{"compound": "NbRuCa2O6", "space_group": "I4/m, no. 87", "method": "revPBE", "magnetic moment [μB/atom]": 0.10}